Crystal & Case & Method & Remark & Result \\
\hline
Ti at the fcc Cu Σ17(410)[001] symmetric tilt grain boundary & 1 solute atom per 0.79 nm² & DFT-r2SCAN & not checked against measurements & FS segregation energy with the solute staying at the site exposed by cleavage, substitutional site in bulk Cu as zero (negative = bound) 0.15 eV \\
perovskite SrTiO3 with 1 La for Sr and 1 Al for Ti in 4 formula units & lowest arrangement found, (110) film at -2% biaxial strain, space group Pm, pseudocubic axes a ≤ b & r2SCAN+rVV10 & not checked against measurements; for one orientation of the dopants; its symmetry isn't settled; omits the quantum motion that keeps real SrTiO3 non-polar; includes local shifts around the defects & mean polar off-centring of titanium along the a axis 0.007 Å; b component of the average Ti polar displacement 0.007 Å; mean Ti polar displacement along the c axis 0.010 Å \\